According to DFT (r2SCAN), germanium (Ge) [P6<sub>3</sub>/mmc] (hexagonal-diamond structure, in tension along [10-10], other stresses relaxed) has a distance between the Ge-Ge neighbours that the load stretches most (at 12.5% tensile strain) of 2.648 Å, a distance between the Ge-Ge neighbours that the load stretches most (at 15% tensile strain) of 2.693 Å, a distance between the Ge-Ge neighbours that the load stretches most (at 17.5% tensile strain) of 2.739 Å, a distance between the Ge-Ge neighbours that the load stretches most (at 20% tensile strain) of 2.785 Å, a distance between the Ge-Ge neighbours that the load stretches most (at 22.5% tensile strain) of 2.827 Å and a distance between the Ge-Ge neighbours that the load stretches most (at 25% tensile strain) of 2.870 Å.